When an N atom (bonded to 3 C and Al) of intact adsorbed AlH3(NMe3) on Ru(0001), with a quarter layer of O in hcp hollows (2×2) (coverage 0.99 per nm²) is calculated with r²SCAN ΔSCF on r²SCAN+rVV10 geometries (remark: its lab check passed, but had no case like this; at best metastable, as a reacted form is lower; the hole is probably overscreened in this small cell), the core-level N 1s binding energy (from the Fermi level, calibrated to one measured line) is 400.18 eV.
We ran r²SCAN ΔSCF on r²SCAN+rVV10 geometries on a surface Zn atom (bonded to 4 O; 1.3 Å below the adsorbate-free surface's top heavy atom; one of 2 alike) beside reacted EtOH (split into C2H5O (on Zn) and H (on O)) on hydroxylated wurtzite ZnO(0001) (5.6 bridging OH/nm²) (surface coverage 0.92 nm⁻²) (remark: the slab has an unscreened polarization field; the slab's own field lowers the top's lines by roughly 0.2 eV against the substrate's; its calibration, in a metal, may not carry over; other products may be lower) and found that its core-level Zn 2p3/2 binding energy (from the vacuum level of the adsorbate-free surface, calibrated to one measured line) is 1024.70 eV.
We ran r²SCAN+rVV10 on Mo_2 adsorbed on Cl-covered α-cristobalite SiO₂(101) (4.9 Cl/nm²) (no reaction with the surface) (remark: this method missed its lab check; rests on an intact structure that is metastable against reacting with the surface) and found that its energy of the heaped or upright form less the flat-lying form is 0.06 eV.
We ran PBEsol on r²SCAN geometries on solute Pt atoms in hafnium mononitride in No. 225 (chemical potentials bounded by the elemental phases or spontaneous vacancy formation, competing compounds not considered) (remark: not checked against measurements) and found that its equilibrium activation energy of diffusion as an interstitial, from its most stable site (Hf-rich) is 8.21 eV and its equilibrium activation energy of diffusion as an interstitial, from its most stable site (N-rich) is 8.17 eV.
We ran HISS + one-dimensional multiphonon theory with HSE06 coupling on an O vacancy adjacent to substitutional Nb on the Hf site in baddeleyite-type hafnia (O site with 3 Hf ligands, mean bond length 2.08 Å, net spin moment 0 μB when the charge is +3 and 1 μB when it is +2) (remark: the pair isn't bound at some charges; from an extrapolated curve; other routes probably dominate; such values missed their lab check badly, and real capture can be far faster) and found that its direct multiphonon capture cross-section at 300 K (electron capture at charge +3) is 7.1e-21 cm².
We ran transition-state theory on optB88-vdW//r²SCAN+rVV10 (no better than guessing on published processes) on the initial uptake of bis(cyclopentadienyl)ruthenium after the inhibitor trimethoxy(propyl)silane (100 Pa; a full layer wherever it stays) on bare TiN(100) against amorphous SiO₂ terminated by 4.1 OH per nm² (precursor pressure at the surface 10 Pa) (remark: r2SCAN+rVV10 missed its lab check on sticking probabilities; first steps on ideal surfaces, not a film's selectivity; one patch of a glass that a learned potential made; the limits are for a further step that takes 1 s or no time; the slab has a lower form; this approach missed its lab check on selectivity; uptake on TiN(100) may be too high) and found that its lower limit of log10 of the uptake rate on TiN(100) over that on SiO2 (250 °C) is 39.3, its lower limit of log10 of the uptake rate on TiN(100) over that on SiO2 (350 °C) is 33.2, its upper limit of log10 of the uptake rate on TiN(100) over that on SiO2 (250 °C) is 42.9 and its upper limit of log10 of the uptake rate on TiN(100) over that on SiO2 (350 °C) is 36.2.
When the gas-phase dissociative ionization e⁻ + ZrCpMe2 → ZrMe2 + Cp⁺ + 2 e⁻ is calculated with r²SCAN-D4//ωB97X-D3(BJ) (remark: not checked against measurements; a ground state's spin is unsure), the thermochemical threshold energy at 0 K is 12.49 eV.
We ran LAK on r²SCAN geometries on an O atom (bonded to 1 In, 1 Ga and 1 Zn; 2.79 Å from the defect) at an O vacancy holding two H (charge +2; as one H on metal and a hydroxyl; the missing O was bonded to 1 In, 1 Ga and 2 Zn; nearest metals Ga at 1.9 Å, Zn at 2.1 Å, Zn at 2.5 Å, In at 2.6 Å and Ga at 3.5 Å) in amorphous InGaZnO4 (cooled at 3 K/ps) (remark: such values missed their lab check; a learned potential made the glass; includes a lasting rearrangement of the glass) and found that its quadrupole coupling C_Q of ¹⁷O is 4.87 MHz.